At the MACE-MPA-0 (machine-learned potential) level, Pb4Se3Te (P4mm) (remark: doubtful: it includes the strain energy of another functional's geometry) shows a formation energy from the elements of -0.5 eV atom⁻¹.
At the GGA-PBEsol level, orthorhombic Al2SiO5 (#58) shows a reciprocal of the direction-averaged inverse hole effective mass of 3.055 m_0.